Calculated properties

Calculations on cubic LaRu₄Sb₁₂ [Im-3] with r2SCAN meta-GGA yield a ΔE_f of -0.4 eV atom⁻¹.